With HSEsol, we obtain for CsP2N3F2 (P4332) a calculated energy band gap of 5.23 eV.
With r2SCAN+U, we obtain for monoclinic Er6Mn5O18 (P2_1/c) (remark: 4f levels left out) a calculated energy band gap of 0.28 eV.
With hybrid DFT (HSE06), we obtain for cubic Hf3Ni3Bi4 (I-43d) a calculated energy band gap of 0.81 eV.
Calculations on trigonal Mg2Sc2Se5 (P-3m1) with r2SCAN+rVV10 yield a calculated energy band gap of 1.76 eV.
Calculations on orthorhombic Co2MnO5(OH) (Pnma) with hybrid DFT (HSE06) yield a calculated energy band gap of 1.26 eV.
Calculations on Li2BeC3 (Pmma) with hybrid DFT (HSE06) yield a calculated energy band gap of 0.00 eV.
With DFT (r2SCAN), we obtain for tetragonal PBrO4 (I-4) a calculated energy band gap of 2.99 eV.
With r2SCAN+rVV10, we obtain for monoclinic InTaS4 (P2/c) a calculated energy band gap of 0.55 eV.
With DFT (r2SCAN), we obtain for monoclinic PdGa2O5 (C2/m) a calculated energy band gap of 1.44 eV.
With r2SCAN+rVV10, we obtain for triclinic BiOS (P-1) a calculated energy band gap of 1.54 eV.
Calculations on orthorhombic AgAu(OH)2 (Pca2_1) with r2SCAN+rVV10 yield a calculated energy band gap of 0.75 eV.
Experimentally, Mg2SiO4 (forsterite, Pnma) has a band gap of 8.8 eV (298 K, approximate value). With DFT (r2SCAN), we obtain for orthorhombic Mg2SiO4 (Pbam) a calculated energy band gap of 5.51 eV.